| crystal | functional | remark | result |
|---|---|---|---|
| Fm-3m PbF2(111) on Ibam Ba2ZnAs2(010) | r2SCAN+rVV10 | - | interfacial work of separation 0.82 J m-2; minimum atom–atom distance between film and substrate 2.61 Å; potential step due to the interface dipole 1.20 eV |
| Cd2SeTe (001) covered by HfGe2 | r2SCAN with HSE06 band edges | this method failed a lab check: a barrier's change between two contacts on one III–V crystal; this method failed a lab check: a barrier's change between two nitrides or other such compounds on Si or Ge | Schottky barrier Φn 0.01 eV; Schottky barrier Φp 1.09 eV |